DFT results

We ran ωB97X-D3(BJ) on gaseous RhH(acac)(SH) (acac: acetylacetonate) and found that its dipole moment is 4.92 D.
We ran ωB97X-D3(BJ) on gaseous Ti(SiH3)(CH3)2Cp and found that its dipole moment is 2.84 D.
We ran ωB97X-D3(BJ) on gaseous WH((CH3)3CNH)((CH3)3CN)(N(CH3)2)2 and found that its dipole moment is 1.18 D.
We ran rev-vdW-DF2 on gaseous Al(CNtBu)(tBu)3 (from the crystal structure (P21/c, Z = 8, primitive cell)) and found that its dipole moment is 8.00 D and its mean Al-C bond length is 2.051 Å.
When gaseous Fe(C8H9O2)2 (C8H9O2 has SMILES CCOC([O-])=C1C=CC=C1) (from the crystal structure (P21/c, Z = 4, primitive cell)) is calculated with rev-vdW-DF2, the dipole moment is 2.22 D and the mean Fe-C bond length is 2.037 Å.
We ran ωB97X-D3(BJ) on gaseous SiH2INHN(CH3)2 and found that its dipole moment is 2.92 D.
We ran ωB97M-V without VV10//ωB97X-D3(BJ) on gaseous AsH(NEtMe)2 (name: bis(ethylmethylamino)arsine) and found that its dipole moment is 1.21 D.
When gaseous P(NEtMe)2(OH) (name: bis(ethylmethylamino)(hydroxy)phosphine) is calculated with ωB97M-V without VV10//ωB97X-D3(BJ), the dipole moment is 1.62 D.
We ran ωB97X-D3(BJ) on gaseous W(CH3CH2O)F5 and found that its dipole moment is 4.98 D.
We ran ωB97X-D3(BJ) on gaseous Hf(NHSiH2NHSiH2CH3)(MeCp)2(CH3) and found that its dipole moment is 1.58 D.